First-principles data

Task: estimate the LDA result for zinc indium bismuth telluride (ZnIn3BiTe4) (P1, no. 1).
Answer: E_f -0.3 eV atom⁻¹

Task: estimate the r2SCAN result for SrGeF (R-3m, no. 166).
Answer: E_f -2.4 eV atom⁻¹

Q: What does LDA give for Ge4AsP3Se4 (P1, no. 1) (remark: doubtful: it includes the strain energy of another functional's geometry)?
A: The E_f is 0.0 eV atom⁻¹.

Task: estimate the vdW-DF2 result for Pb2Sn2Se2TeS (Pmm2, no. 25).
Answer: E_f -0.5 eV atom⁻¹

Task: estimate the PBEsol result for magnesium cadmium aluminum oxide (MgCdAl4O8) (F-43m, no. 216).
Answer: E_f -2.8 eV atom⁻¹

Task: estimate the HSE06 result for strontium cadmium oxide (Sr2CdO3) (Imm2, no. 44).
Answer: E_f -2.2 eV atom⁻¹

Task: estimate the HSE06 result for WRh4 intermetallic (I4/mmm, no. 139).
Answer: E_f -0.1 eV atom⁻¹

Task: estimate the r2SCAN result for manganese cobalt germanide (Mn3Co4Ge) (I4/mmm, no. 139).
Answer: E_f -0.2 eV atom⁻¹

Q: What does r2SCAN+SOC give for strontium calcium antimonide (SrCa2Sb2) (P-3m1, no. 164)?
A: The E_f is -1.3 eV atom⁻¹.

Task: estimate the r2SCAN result for BaMgF4 (Cmc21).
Answer: E_f -4.0 eV atom⁻¹

Q: What does N12 give for lithium cadmium indium telluride (LiCd2InTe4) (I-42m, no. 121)?
A: The E_f is -0.5 eV atom⁻¹.

Q: What does rVV10 give for molybdenum vanadium sulfide (MoV2S6) (R-3, no. 148)?
A: The E_f is -0.9 eV atom⁻¹.

Task: estimate the vdW-DF-cx result for OsGaIn (I4mm) (remark: doubtful: it includes the strain energy of another functional's geometry).
Answer: E_f 0.2 eV atom⁻¹

Task: estimate the HSE06 result for Ni2CuIn intermetallic (P4/mmm, no. 123).
Answer: E_f -0.1 eV atom⁻¹

Task: estimate the RPA@r2SCAN result for HfZr2Au intermetallic (P4/mmm, no. 123).
Answer: E_f -0.3 eV atom⁻¹

Task: estimate the N12 result for Ag3AuInSn intermetallic (P3m1, no. 156).
Answer: E_f 0.0 eV atom⁻¹

Task: estimate the MACE-MPA-0 (machine-learned potential) result for Y2Si2O7 (Fd-3m).
Answer: E_f -3.2 eV atom⁻¹

Q: What does HSE06 give for BiTeO (I4/mmm)?
A: The E_f is -0.6 eV atom⁻¹.

Q: What does PET-OMAD-S (machine-learned potential) give for Ga2Al2P3Sb (P3m1, no. 156)?
A: The E_f is -0.4 eV atom⁻¹.

Task: estimate the r2SCAN result for gold phosphide (Au3P2) (P-4m2, no. 115).
Answer: E_f 0.3 eV atom⁻¹

Task: estimate the PBEsol result for Cu5SnSi (P4/mmm).
Answer: E_f 0.0 eV atom⁻¹

Task: estimate the r2SCAN+D3(BJ)-ATM result for KNaTeBr2Cl4 (C2, no. 5).
Answer: E_f -1.4 eV atom⁻¹

Q: What does vdW-DF give for BaLiCuSi (R3m)?
A: The E_f is -0.3 eV atom⁻¹.

Q: What does mBEEF give for sodium calcium antimonide (NaCaSb) (F-43m, no. 216)?
A: The E_f is -0.9 eV atom⁻¹.

Q: What does HSE06 give for Al5P2AsSb2 (I-4m2)?
A: The E_f is -0.5 eV atom⁻¹.

Q: What does r2SCAN+SOC give for Mg3Sc2Os intermetallic (P4/mmm, no. 123)?
A: The E_f is -0.3 eV atom⁻¹.

Task: estimate the BLYP result for LuZnAsO (R-3m, no. 166).
Answer: E_f -1.9 eV atom⁻¹

Q: What does r2SCAN give for mercury gallium selenide (HgGa2Se2) (R-3m, no. 166)?
A: The E_f is -0.5 eV atom⁻¹.

Task: estimate the AM05 result for W4Si3C (Fmm2, no. 42) (remark: doubtful: it includes the strain energy of another functional's geometry).
Answer: E_f 0.1 eV atom⁻¹

Task: estimate the r2SCAN+D3(BJ)-ATM+SOC result for CsLuSeTe (R3m, no. 160).
Answer: E_f -1.8 eV atom⁻¹

Task: estimate the PBEsol result for Sc2Cu2Zn intermetallic (Immm, no. 71).
Answer: E_f -0.3 eV atom⁻¹

Task: estimate the PBEsol result for Cu2STe (R3m).
Answer: E_f -0.1 eV atom⁻¹